First-principles data

Formula  Space group  Functional  net spin moment [Bohr magnetons per atom]
Ag5AlS4  I-4  r2SCAN+rVV10  0.0